First-principles data

Mn5C2 [C2/c] by DFT-r2SCAN -> vibrational Helmholtz free energy at 50 K 54 meV atom⁻¹, vibrational Helmholtz free energy at 100 K 52 meV atom⁻¹, vibrational Helmholtz free energy at 200 K 42 meV atom⁻¹, vibrational Helmholtz free energy at 298 K 23 meV atom⁻¹, vibrational Helmholtz free energy at 600 K -73 meV atom⁻¹, vibrational Helmholtz free energy at 1000 K -257 meV atom⁻¹